Simulation summary

Task: estimate the DFT-r2SCAN result for the (001) HfSr₂Si₈O₂₀ surface (No. 97) (remark: may be polar).
Answer: surface energy 3.64 J/m²

Task: estimate the DFT-r2SCAN result for the (021) Mo₇Hf surface (No. 12).
Answer: surface energy 3.01 J/m²

Task: estimate the DFT-r2SCAN result for the (111) Co₁₅Fe₈Ti₈ surface (No. 216).
Answer: surface energy 2.48 J/m²

Q: What does DFT-r2SCAN give for the (001) Ac₃BC₂N surface (No. 10)?
A: The surface energy is 0.75 J/m².

Q: What does DFT-r2SCAN give for the (310) Pt₆IrRu₇Sc₁₃Si surface (No. 1)?
A: The surface energy is 1.90 J/m².

Task: estimate the r2SCAN+rVV10 result for the (100) InCoTe₂ surface (No. 5) (remark: may be polar).
Answer: surface energy 0.57 J/m²

Q: What does DFT-r2SCAN give for the (001) Sn₅Ni₅Zr₂Sc₃ surface (No. 44) (spin-restricted)?
A: The surface energy is 1.55 J/m².

Q: What does DFT-r2SCAN give for the (101) dibarium trisilicate surface (No. 4)?
A: The surface energy is 0.99 J/m².

Q: What does DFT-r2SCAN give for the (411̄) Ti₃Ca₄O₁₀ surface (No. 14)?
A: The surface energy is 1.21 J/m².

Task: estimate the DFT-r2SCAN result for the (101̄4) InAu₃Pd₆ surface (No. 166).
Answer: surface energy 1.31 J/m²

Task: estimate the DFT-r2SCAN result for the (110) VSbO₅ surface (No. 15).
Answer: surface energy 0.81 J/m²

Q: What does DFT-r2SCAN give for the (101̄) Cr₂GeO₅ surface (No. 15) (remark: may be polar)?
A: The surface energy is 1.58 J/m².